First-principles data

Formula & System & Functional & Remark & Formation energy at the electrode's Fermi level (against N2 molecules) [eV] \\
\hline
N vacancy in an O-enriched stack of amorphous HfO2 between TiN(111) electrodes, 5.2 extra O per nm² & within the electrode, d = 3.6 Å from interface 1, site with 6 Ti bonds, 8.6×10¹³ cm^-2 & GGA-PBEsol & one site in one model; not checked against measurements & 2.80 \\